Computed values

Calculations on Cd substituting for Na in Fr2NaRhF6 (Fm-3m) (1 in 4) with vdW-DF2 (remark: doubtful) yield a total magnetization of the cell of 0.413 μB and a largest on-site spin moment of 0.098 μB. With DFT-r2SCAN, we obtain for Hf replacing Y in Y6MoO12 (No. 148) (1 in every 12 substituted) a total magnetization of the cell of 1 μB. Calculations on a neutral U vacancy in UAsSb (No. 129) (24-atom supercell) with PBEsol+SOC (remark: doubtful) yield a total magnetization of the cell of 2.881 μB. With AM05, we obtain for a neutral Cr vacancy in CrAsSe (No. 29) (24-atom supercell) a total magnetization of the cell of 18 μB and a largest on-site spin moment of 2.967 μB.